We ran r²SCAN on La2Sc2Bi2P [I4/mmm] and found that its computed E_gap is 0.00 eV.
We ran HSE on a (100)-oriented slab of Ag2Sn (around 7 angstroms thick, outermost tin swapped out for zirconium) and found that its computed E_gap is 0.00 eV.
When MgCdZnTe3(010) [Cm] (film thickness 8.9 Å) is calculated with HISS+SOC, the computed E_gap is 2.88 eV.
When Pt4Pd5Ge4 [I4/m] is calculated with HISS, the computed E_gap is 0.00 eV.
When Mn2NiAl3(110) [P4/mmm] (film thickness 7.8 Å) is calculated with HSE, the computed E_gap is 0.00 eV.
We ran HSE on rock-salt YS [Fm-3m] and found that its computed E_gap is 0.00 eV. As measured, it has a band gap of 0 eV (a metal, no gap).
We ran GGA-PBEsol on HfZrCSi(110) [P4/mmm] (film thickness 5.0 Å) and found that its computed E_gap is 0.00 eV.
When Pd4Au3Sn2(010) [C2/m] (film thickness 6.2 Å) is calculated with HISS, the computed E_gap is 0.00 eV.